Simulation summary

Zr3Ti5Si8 (space group Pmm2) / DFT-PBE / unit-cell parameter a: 3.716 Å / unit cell dimension b: 7.567 Å / cell length c: 9.188 Å / mass density: 4.741 g/cc / mean nearest-neighbour (NN) spacing: 2.653 Å / smallest first-neighbour distance of silicon: 2.600 Å